Ba8 Bi4 F2 O1 in I4/mmm by HSE06 + SOC → intrinsic c-axis thermopower at 300 K 710 uV/K
F9 Fr3 Hg2 K1 in P-3m1 by r2SCAN → spin wave (SW) bandwidth WSW 1120 meV
La6IrI10 in P-1 by r²SCAN+rVV10 → formation energy per atom -1.6 eV atom⁻¹
Sr2IrCuGa4 in Amm2, 193Ir Mössbauer spectrum by r2SCAN → Mössbauer quadrupole splitting of iridium 2.56 mm/s, main component Vzz of the EFG tensor at Ir 16.6 ×10²¹ V/m², EFG asymmetry parameter η at the Ir site 0.02
C15 NpOs2, Mössbauer hyperfine parameters of 189Os by r2SCAN → quadrupole coupling eQV_zz at the Os site -17.89 mm/s, main component Vzz of the EFG tensor at Os -25.1 ×10²¹ V/m², EFG asymmetry parameter η at the Os site 0.00
TlCu2OsCl8 in P-1 by r²SCAN+U+rVV10 → main component Vzz of the EFG tensor at Os 16.7 ×10²¹ V/m², EFG asymmetry parameter η at the Os site 0.21, absolute value of the nuclear quadrupole coupling constant of osmium 347 MHz, highest Os NQR frequency 175 MHz
In6 S7 in P21/m, missing In atom (v_{In}), Wyckoff 2e, x = 0.47, y = 0.25, z = 0.78 by HSE06 → (3+/+) level relative to the valence band maximum 0.12 eV, (3+/+) level's depth below the conduction band minimum 0.69 eV, (+/-) level relative to the valence band maximum 0.13 eV, (+/-) level's depth below the conduction band minimum 0.67 eV
Cr1 Ni6 Zn1 in P4/mmm by r²SCAN + SOC → orbital moment per Cr atom (M ∥ c) 0.006 μB, orbital moment of Cr for a-axis magnetisation 0.002 μB